Calculated properties

| crystal | symmetry | case | method | remark | result |
|---|---|---|---|---|---|
| RbSbO2 | C2/c | (001) surface, 7.0 Å film | DFT (PBEsol) | - | surface energy σ 0.30 J/m2 |
| Pt3Ge2 | Cmcm | Re substituting for Pt (10-fold site), 8.33% Re | r²SCAN+SOC | - | mean density of states in a window of roughly ±0.4 eV centred on EF 0.407 states/eV per atom |
| Ti2FeIr2PdAl2 | P-4m2 | neutral Fe-on-Al antisite, 32-atom cell | r²SCAN+rVV10 | - | mean density of states in a window of roughly ±0.4 eV centred on EF 0.468 states/eV per atom; spin polarisation in the vicinity of the Fermi level 12.45 %; total magnetic moment per cell 7.793 Bohr magnetons; maximum spin magnetic moment on a single atom 3.315 Bohr magnetons |
| HfB12 | Fm-3m | - | HSE06 hybrid DFT | - | mean density of states in a window of roughly ±0.4 eV centred on EF 0.084 states/eV per atom |
| Sc₇Cl₁₂ | R3̄ | - | DFT (PBEsol) | - | mean density of states in a window of roughly ±0.4 eV centred on EF 0.710 states/eV per atom |
| AlNb₂W₅ | Pm | - | HSE06 hybrid DFT | - | formation energy per atom 0.00 eV atom⁻¹ |
| Pd₁₄CuBi | Amm2 | neutral point defect Bi_Pd (site 7 of 7), 32-atom host supercell | rev-vdW-DF2 | - | mean density of states in a window of roughly ±0.4 eV centred on EF 1.191 states/eV per atom |
| Pt2Pd2Sn | - | (100) film, about 9 Å thick ({100} on the underlying tetragonal axes), with Ni for the outermost Pd | vdW-DF-C09 | - | mean density of states in a window of roughly ±0.2 eV centred on EF 0.968 states/eV per atom; spin polarisation in the vicinity of the Fermi level -31.59 %; maximum spin magnetic moment on a single atom 0.500 Bohr magnetons |
| In₃Ga₃PSb₅ | Cm | - | r2SCAN meta-GGA | - | cell length a 14.58 Å; lattice parameter b 4.408 Å; length of lattice vector c 12.48 Å |
| HfPtSi | Pnma | point defect Fe_Pt, on 1 of 8 sublattice sites | r2SCAN meta-GGA | - | cell length a 6.533 Å; lattice parameter b 3.888 Å; length of lattice vector c 7.494 Å; mean distance between the dopant and its 12 nearest neighbours 2.778 Å; ΔV_atom/V_atom -0.861 % |
| Hf4TeSe3H4I4 | R3m | - | SCAN+rVV10 | doubtful: it includes the strain energy of another functional's geometry | energy of mixing ΔE_mix (reference states: HfTeHI and HfSeHI, both in space group R3m) 3.146 meV per atom |
| RhPd4Ni4 | I4/mmm | (110) surface, 5.6 Å film | PBEsol+DMFT | - | long-time d-shell moment in the paramagnet (maximum over sites) 0.626 Bohr magnetons; maximum short-time (τ = 0) d-shell moment 1.255 Bohr magnetons; QP mass enhancement 2.365 |
| NiYb | Pnma | (010) surface, 5.8 Å film | HISS+SOC | doubtful: the gap is so narrow that the bands may be crossed or inverted | computed minimum direct band gap 0.250 eV |
| Ca₂RhGeSn | C2/m | - | HSE06 hybrid DFT | - | mean density of states in a window of roughly ±0.4 eV centred on EF 0.330 states/eV per atom |
| (100)-oriented LaBiTe surface | Pnma | 4.0 Å thick film | DFT (PBEsol) | - | work function 4.00 eV |
| (100)-oriented Ag₈Ga surface | I4/mmm | 8.5 Å thick film | DFT (PBEsol) | - | mean density of states in a window of roughly ±0.2 eV centred on EF 0.326 states/eV per atom |
| Pd₈AuZn₂ | C2/m | - | SevenNet-l3i5 (machine-learned potential) | - | mean atomic volume 15.4 Å³ per atom |
| AuCuIn2Te4 | I-4 | - | optB86b-vdW | - | formation energy per atom -0.17 eV atom⁻¹ |
| NbRu2NiAl2 | Amm2 | (010) surface, 6.3 Å film | r2SCAN meta-GGA | - | work function 4.60 eV |
| Nb2W | - | (001) film, about 10 Å thick | optPBE-vdW | - | mean density of states in a window of roughly ±0.2 eV centred on EF 1.253 states/eV per atom |
| Rh4PtGa5 | P4/mmm | (110) surface, 6.2 Å film | DFT (PBEsol) | - | mean density of states in a window of roughly ±0.2 eV centred on EF 0.522 states/eV per atom |
| Au₂In | I4/mcm | - | PET-OMat-S (machine-learned potential) | - | elastic stiffness coefficient c44 18.18 GPa; ν_VRH 0.366; longitudinal wave speed cL in a polycrystal 2.874 km s⁻¹; polycrystalline transverse sound velocity 1.321 km s⁻¹; elastic-constant Debye temperature TD 158.8 K |
| Cu₂NiO₃ | Pmmn | - | DFT (PBEsol) | not the ground state; doubtful | formation energy per atom -0.56 eV atom⁻¹ |
| AgInSe2 | R-3m | Ta substituting for Ag, 1 in 13 | DFT (PBEsol) | - | substitution energy E_sub -0.73 eV |